DFT results

BiSBr, isolated sheet by PBE (remark: doubtful: the k-points may have missed a band edge, or a crossing of bands) -> ionization potential 6.70 eV
ordered PbS$_{0.5}$Se$_{0.5}$, isolated sheet by LDA (remark: doubtful) -> ionization potential 4.64 eV
PbCl$_{2}$, isolated sheet, in-plane strain: +1.5%, biaxial by PBE -> ionization potential 7.45 eV
LaOBiS$_{2}$, isolated sheet, in-plane strain: +1.6%, biaxial by revPBE+D3(BJ) -> ionization potential 5.24 eV
ordered Sn$_{0.5}$Ge$_{0.5}$Bi$_{2}$Te$_{4}$, isolated sheet, uniaxially strained by +2% along a shortest lattice vector by WC -> ionization potential 5.02 eV
PtSn2S6, sheet by HSE06 -> ionization potential 7.03 eV
ordered MoSe$_{0.5}$S$_{1.5}$, isolated sheet by PBE -> ionization potential 5.73 eV
InS, sheet by r2SCAN -> ionization potential 6.64 eV